[PBEsol] N1 O2 Sr1 Ta1 [#46]: median energy of optical excitations = 4.726 eV